Q: What does DFT (r2SCAN) give for ordered BeSiAs0.5P1.5 (C2)?
A: The volume per atom is 17.2 A^3/atom.

Q: What does r²SCAN+rVV10 give for Sn2Hf6C5(0001) (R-3m)?
A: The work function Φ is 5.19 eV.

Q: What does DFT (r2SCAN) give for Ga2MoTiGe2 (P1)?
A: The net spin moment is 0.00 μB/atom.

Task: estimate the evGW0 from r²SCAN result for AlAuY2O5 (P-6m2).
Answer: evGW0 direct band gap 4.83 eV

Task: estimate the DFT (r2SCAN) result for Mo5TaHTe8(010) (P-1).
Answer: work function Φ 5.02 eV

Task: estimate the DFT (r2SCAN) result for TaHfAlSr3O9 (P3m1).
Answer: volume per atom 12.5 A^3/atom

Q: What does DFT (r2SCAN) give for rubidium dititanate(111) (C2/m)?
A: The surface energy per unit area is 0.49 J/m².

Q: What does DFT (r2SCAN) give for Ni2BaP4 (I4/mmm)?
A: The volume per atom is 17.5 A^3/atom.

Task: estimate the DFT (r2SCAN) result for Nb4Ag5O12 (C2/m) (remark: the magnetic order is undecided).
Answer: net spin moment 0.04 μB/atom

Task: estimate the the study of doping limits (r²SCAN+rVV10, against HSE06's band edges) result for indium(II) sulfide (P-3m1).
Answer: p-type doping limit relative to the valence band maximum -0.02 eV and n-type doping limit below the conduction band minimum -0.71 eV

Q: What does DFT (r2SCAN) give for the (10-18) surface of Sc2Ti3B2C4 (P63/mmc)?
A: The work function Φ is 4.14 eV.

Q: What does r²SCAN, Reuss's bound at 300 K give for alpha-manganese monosulfide?
A: The B_R (300 K, r2SCAN) is 79.9 GPa.
When it is measured, the bulk modulus is 81 GPa (alabandite, XRD under pressure).

Task: estimate the hybrid DFT (HSE06) result for ordered BeSe0.375S0.625 (P-4).
Answer: computed E_g (direct) 3.69 eV, computed band-gap energy (incl. SOC) 3.61 eV, mass density 3.19 g cm⁻³ and signed distance to the hull of all other phases (positive above) 12 meV/atom

Q: What does hybrid DFT (HSE06) give for Cr3Si2O8 (Cmce)?
A: The volume per atom is 9.9 A^3/atom.

Q: What does r²SCAN+rVV10 give for AlCuF6(01-12) (R-3)?
A: The semilocal ionisation potential IP = E_vac − E_V is 11.43 eV and the electron affinity (semilocal DFT) is 9.42 eV.

Task: estimate the DFT (r2SCAN) result for ZnCr3N (P-4m2).
Answer: maximum on-site magnetic moment 2.52 μ_B, volume magnetization μ_0M 0.00 T, Fermi-level spin polarization magnitude 0.00 % and lowest energy among non-FM spin configurations, referenced to FM -276 meV per magnetic atom

Q: What does DFT (r2SCAN) give for Hf3PbO8 (P2)?
A: The net spin moment is 0.00 μB/atom.

Task: estimate the DFT (r2SCAN) result for TiZrGe(001) (P4/nmm) (remark: on (001), next to Zr).
Answer: r2SCAN CH4(g) dissociative chemisorption barrier 0.74 eV, DFT-r2SCAN reaction barrier for CH4 dissociation from the adsorbed molecular precursor 0.93 eV, transition-state energy E_TS for dissociative adsorption of CH4 (r²SCAN) 0.74 eV and DFT-r2SCAN energy of side-by-side CH4 dissociation products -0.36 eV

Q: What does r²SCAN+U give for Bi3YO6 (Ia-3)?
A: The net spin moment is 0.00 μB/atom.

Q: What does DFT (r2SCAN) give for La3AsS3(11-20) (R3c)?
A: The surface energy per unit area is 0.90 J/m².

Task: estimate the DFT (r2SCAN) result for AlRu2FeSc2(011) (Cmcm).
Answer: work function Φ 3.54 eV

Task: estimate the r²SCAN+rVV10 result for a neutral O vacancy in Fe12Na12Te7SeO48 (R-3).
Answer: change in total cell magnetization due to one vacancy 0.00 μ_B

Task: estimate the r²SCAN+rVV10 result for the (010) surface of KC4 (Pmma).
Answer: surface energy per unit area 0.03 J/m²

Task: estimate the r²SCAN+rVV10 result for BiTlCs2Se3 (P2_13).
Answer: volume per atom 37.5 A^3/atom